O-deficient site (V_O) with added N close to the a-Al₂O₃/a-InGaZnO₄ interface (d_int = 2.4 Å (in a-InGaZnO₄, from interface #1)) was studied in HSE06 (remark: one site in one model; a nearby site is lower; a lower state of another sort isn't counted; a lower structure may be missing; includes a wider rearrangement of the stack; not checked against measurements), where its energy gain on capture of a free N atom (positive if bound), Fermi level at the a-InGaZnO₄ valence band maximum equals 10.10 eV and its binding energy of N relative to a free N atom (positive if bound), Fermi level at midgap of amorphous InGaZnO₄ equals 6.16 eV.